When C_N⁰ in Hf₂CN (R3̄m, no. 166) (28-atom supercell) is calculated with DFT (LDA), the electronic DOS in a window of about ±0.4 eV centered on the Fermi energy is 0.225 states/eV per atom.
When V_N⁰ in ordered Hf₀.₅Zr₀.₅N (P6̄m2, no. 187) (36-atom supercell) is calculated with DFT-PBEsol, the electronic DOS in a window of about ±0.4 eV centered on the Fermi energy is 0.277 states/eV per atom.
We ran WC on Sc₈Te (P6̄2m, no. 189) and found that its electronic DOS in a window of about ±0.4 eV centered on the Fermi energy is 1.223 states/eV per atom.
When Al₅Cu₂Ag₂Ni (Cm, no. 8) is calculated with DFT-PBEsol, the electronic DOS in a window of about ±0.4 eV centered on the Fermi energy is 0.246 states/eV per atom.
We ran DFT-r2SCAN on Sn₃Ge₃P₅N₃ (P6̄, no. 174) and found that its electronic DOS in a window of about ±0.4 eV centered on the Fermi energy is 0.172 states/eV per atom.
When CoFeTi₂ (P4/mmm, no. 123) is calculated with DFT-r2SCAN (remark: doubtful), the electronic DOS in a window of about ±0.4 eV centered on the Fermi energy is 0.515 states/eV per atom, the spin polarisation near the Fermi level is 42.08 % and the largest single-site spin moment (m_max) is 1.424 Bohr magnetons.
We ran WC on L12 AgAu3 (Pm-3m) and found that its electronic DOS in a window of about ±0.4 eV centered on the Fermi energy is 0.276 states/eV per atom and its mixing energy relative to Ag and Au in the Fm3̄m structure is -47.36 meV atom⁻¹.
We ran PBE+D3(BJ) on La_K in Sn₂Au₄K (I4/mcm, no. 140) (site fraction 1/4) and found that its electronic DOS in a window of about ±0.4 eV centered on the Fermi energy is 0.359 states/eV per atom.
We ran DFT-PBEsol on Fe_Al⁰ (14-fold site) in Al₈Fe₄Y (I4/mmm, no. 139) (26-atom supercell) and found that its electronic DOS in a window of about ±0.4 eV centered on the Fermi energy is 0.635 states/eV per atom, its spin polarisation near the Fermi level is -28.00 %, its net spin magnetisation per cell is 13.24 Bohr magnetons and its largest single-site spin moment (m_max) is 2.360 Bohr magnetons.
We ran SCAN on Nb_W in WTaS₄ (P6̄m2, no. 187) (site fraction 1/4) and found that its electronic DOS in a window of about ±0.4 eV centered on the Fermi energy is 0.423 states/eV per atom.
When Au_Co in Co₄NbTi (F4̄3m, no. 216) (site fraction 1/16) is calculated with DFT (LDA), the electronic DOS in a window of about ±0.4 eV centered on the Fermi energy is 1.343 states/eV per atom.
We ran DFT-PBE on Pd (remark: doubtful) and found that its electronic DOS in a window of about ±0.4 eV centered on the Fermi energy is 1.581 states/eV per atom.